Computed values

Calculations on rhombohedral Ti4Co7Ge3Si3 [R3m, No. 160] (pressurized to 8 GPa) with DFT-r2SCAN yield a (V − V0)/V0 of -3.669 %.